DFT results

ScMn6Ge6 [P6/mmm]; r2SCAN; net magnetic moment μ: 0.00 Bohr magnetons per atom
KBa16Bi7In7IO48 [F-43m]; r2SCANh; net magnetic moment μ: 0.00 Bohr magnetons per atom
orthorhombic GeNa₂Pd₃Pt₃Si₃ [Cmmm]; r2SCAN; net magnetic moment μ: 0.00 Bohr magnetons per atom
trigonal As₃₄Ga₃₇ [P3m1]; r2SCAN+rVV10; net magnetic moment μ: 0.00 Bohr magnetons per atom
Gd2WO6 [P212121]; r2SCAN (remark: the magnetic order is undecided); net magnetic moment μ: 0.00 Bohr magnetons per atom
Nb4Pt4In3Ga [P-43m]; PBEsol; net magnetic moment μ: 0.00 Bohr magnetons per atom
trigonal C₂NTaTcW [P3m1]; r2SCAN; net magnetic moment μ: 0.00 Bohr magnetons per atom
orthorhombic RhSbTe [Pnma]; r2SCAN; net magnetic moment μ: 0.00 Bohr magnetons per atom
orthorhombic CoNbNiSi₂Zr [Pmn2₁]; r2SCAN; net magnetic moment μ: 0.00 Bohr magnetons per atom
monoclinic Ga₁₄Ge₁₀N₃₂Zn₇ [Pm]; r2SCAN; net magnetic moment μ: 0.00 Bohr magnetons per atom
triclinic AuBi₈O₄₈Sc₇Sr₁₆ [P1̄]; r2SCANh; net magnetic moment μ: 0.00 Bohr magnetons per atom
CuAlSi2P4 [I-4]; r2SCAN+rVV10; net magnetic moment μ: 0.00 Bohr magnetons per atom